We ran rev-vdW-DF2 on Na adatom on a freestanding InSe monolayer and found that its thermodynamically stable charge state with the Fermi level at mid-gap is 1 e.
We ran transition-state theory on rev-vdW-DF2 on r2SCAN+rVV10 geometries on one HCl molecule in B- and P-doped silica glass with B:P:Si = 3:2:14 (simulated as Si28B6P4O75) (remark: not checked against measurements; the glass is a bond-switching model; may hold only below about 10^4 Pa; for the intact gas, which may also react with the glass; uncertain by an order of magnitude or more; a real film may be far more permeable; in some cells the gas reacts beyond the saddle, or the top is approximate, as no saddle converged) and found that its decadic logarithm of the gas permeability coefficient in mol/(m s Pa), low-concentration limit, 25 °C, median of 5 model cells is -33.1.